Calculated properties

- ordered Cd0.8Zn0.2S0.2Te0.8 (space group Imm2), (100) slab, 4.4 Å thin film: DFT-PBEsol mean distance to the nearest neighbour 2.609 Å, distance between the film's outermost nuclei 3.136 Å, shortest distance between two atoms 2.441 Å
- ULa2O6 (space group P-3m1), (11-20) slab, 5.9 Å thin film: DFT-PBEsol electron affinity 3.78 eV